First-principles data

Q: What does DFT-r2SCAN give for O6 Sn3 W1 [C2/c, No. 15] (remark: without LO-TO splitting)?
A: The ω_max(Γ) is 914 cm^-1.

Q: What does DFT-r2SCAN give for Cu2 Ge1 Mg1 Se4 [Pmn21, No. 31] (remark: without LO-TO splitting)?
A: The ω_max(Γ) is 292 cm^-1.